Computed values

## amorphous gallium-zinc oxide (5:1 Ga:Zn), Ga atom (neighbours O at 1.87, 1.92, 1.96 and 1.97 Å; H at 1.69 Å; nearest metal Zn at 2.77 Å; 1.69 Å from the defect) at an O vacancy holding two H (charge 0; as two H on metals; the missing O was bonded to 3 Ga; nearest metals Ga at 1.8 Å, Ga at 2.1 Å, Ga at 2.2 Å, Ga at 3.1 Å and Zn at 3.4 Å)
r²SCAN ΔSCF results
remark: not checked against measurements; a learned potential made the glass
Ga 2p core-level shift (CLS) from the mean Ga binding energy in the pristine film: -0.07 eV

## beta-Ga2O3 (space group C2/m), defect pair of a Ga interstitial and a Ca-on-Ga substitution, charge 0, on the Ga site with 6 O at 1.94 to 2.07 Å, atom: Ga with 4 O at 1.94 to 2.04 Å and 1 Ga at 2.25 Å, part of the defect
PBEsol ΔSCF on r²SCAN geometries results
remark: such values missed their lab check, which had only other elements
Ga 2p XPS chemical shift vs. the mean of all gallium sites in the defect-free crystal: -0.55 eV

## amorphous indium-gallium oxide (1:5 In:Ga), Ga atom (neighbours O at 1.85, 1.87 and 1.89 Å; H at 1.56 Å; nearest metal Ga at 3.05 Å; 1.56 Å from the defect) at an O vacancy holding one H (charge -1; as H on metal; the missing O was bonded to 1 In and 2 Ga; nearest metals Ga at 1.7 Å, In at 1.8 Å, Ga at 2.2 Å, Ga at 3.2 Å and Ga at 3.3 Å)
LAK ΔSCF on r²SCAN geometries results
remark: not checked against measurements; a learned potential made the glass; metals trap two of the electrons, and in HSE06 such forms are almost never as stable as charge +1; without the cell's charged background, about 0.2 eV higher per unit of positive charge
Ga 2p core-level shift (CLS) from the mean Ga binding energy in the pristine film: -0.02 eV

## amorphous Ga-Zn oxide (Ga:Zn = 2:1), Ga atom (neighbours O at 1.78, 1.80 and 1.80 Å; nearest metal Zn at 2.99 Å; 2.55 Å from the defect) at an O vacancy (charge +2; the missing O was bonded to 3 Ga and 1 Zn; nearest metals Ga at 2.4 Å, Ga at 2.4 Å, Ga at 2.5 Å, Zn at 2.7 Å and Zn at 3.0 Å)
HSE06 ΔSCF on r²SCAN geometries results
remark: not checked against measurements; a learned potential made the glass; includes a lasting rearrangement of the glass; without the cell's charged background, about 0.2 eV higher per unit of positive charge
Ga 2p core-level shift (CLS) from the mean Ga binding energy in the pristine film: 1.23 eV

## HfZrO4 (space group Pc), defect pair of a Ga-on-Hf substitution and a C-on-O substitution, polar orthorhombic phase, Hf and Zr in alternate (001) planes, charge +3, on the O site with 2 Zr at 2.04 to 2.16 Å and 1 Hf at 2.13 Å, atom: Ga with 4 O at 1.83 to 2.16 Å and 1 C at 1.94 Å, part of the defect
PBEsol ΔSCF on r²SCAN geometries results
remark: such values missed their lab check, which had only other elements
Ga 2p BE shift referenced to the gallium-on-hafnium defect with charge -1: 0.08 eV

## rutile GeO2 (space group P42/mnm), As on Ge's site next to Ga on Ge's site, charge 0, atom: Ga with 6 O at 1.92 to 1.97 Å, part of the defect
HSE06 ΔSCF on r²SCAN geometries results
remark: such values missed their lab check, which had only other elements
Ga 2p BE shift referenced to the gallium-on-germanium defect with charge -1: 0.48 eV

## Al2O3 on GaN(0001), Ga atom (bonded to 3 N at 1.88 to 1.89 Å; 2.4 Å from the defect's centre; 1.2 Å into the GaN from the interface at the Ga face (0001) of GaN) at an O vacancy (charge +2; 1.1 Å into the amorphous Al2O3 from the interface at the Ga face (0001) of GaN) in a stack
r²SCAN ΔSCF on HSE06 geometries results
remark: atoms' shifts narrowly missed their lab check; one small model of the interface; the glass has partly ordered; includes a wider rearrangement of the stack
Ga 2p XPS peak shift towards higher binding energy from the mean peak position inside defect-free GaN: 1.48 eV

## amorphous In-Ga-Zn oxide (In:Ga:Zn = 2:3:1), Ga atom (with a share of the trapped electrons; neighbours O at 1.84, 1.90 and 1.91 Å; nearest metal Ga at 2.43 Å; 4.59 Å from the defect) at an O vacancy holding one H (charge -1; as H on metal; the missing O was bonded to 2 In and 1 Ga; nearest metals In at 1.6 Å, Ga at 2.4 Å, In at 2.4 Å, Ga at 2.8 Å and Zn at 3.1 Å)
r²SCAN ΔSCF results
remark: not checked against measurements; a learned potential made the glass; metals trap two of the electrons, and in HSE06 such forms are almost never as stable as charge +1; without the cell's charged background, about 0.2 eV higher per unit of positive charge
Ga 2p core-level shift (CLS) from the mean Ga binding energy in the pristine film: -0.40 eV

## amorphous indium-gallium oxide (3:1 In:Ga), Ga atom (neighbours O at 1.83, 1.91, 1.93, 1.96 and 2.16 Å; nearest metal In at 3.13 Å; 2.69 Å from the defect) at interstitial H (charge +1; as a hydroxyl; nearest metals In at 2.6 Å, Ga at 2.6 Å, Ga at 2.7 Å, In at 2.9 Å and In at 2.9 Å)
LAK ΔSCF on r²SCAN geometries results
remark: not checked against measurements; a learned potential made the glass; without the cell's charged background, about 0.2 eV higher per unit of positive charge
Ga 2p core-level shift (CLS) from the mean Ga binding energy in the pristine film: 0.14 eV

## amorphous In-Ga-Zn oxide (In:Ga:Zn = 1:2:1), Ga atom (neighbours O at 1.91, 1.95, 2.00 and 2.06 Å; H at 1.67 Å; nearest metal Zn at 2.90 Å; 1.67 Å from the defect) at an O vacancy holding two H (charge +2; as one H on metal and a hydroxyl; the missing O was bonded to 1 In, 1 Ga and 1 Zn; nearest metals Zn at 1.9 Å, Ga at 2.1 Å, In at 2.9 Å, Ga at 3.3 Å and Ga at 3.3 Å)
LAK ΔSCF on r²SCAN geometries results
remark: not checked against measurements; a learned potential made the glass; without the cell's charged background, about 0.2 eV higher per unit of positive charge
Ga 2p core-level shift (CLS) from the mean Ga binding energy in the pristine film: 0.17 eV

## InGaZnO4 quenched into the amorphous state at 3 K ps⁻¹, Ga atom (neighbours O at 1.82, 1.84, 1.88 and 1.88 Å; nearest metal Ga at 3.08 Å), pristine structure from quench run 6
LAK ΔSCF on r²SCAN geometries results
remark: not checked against measurements; a learned potential made the glass
Ga 2p core-level shift (CLS) from the mean Ga binding energy in the pristine film: 0.14 eV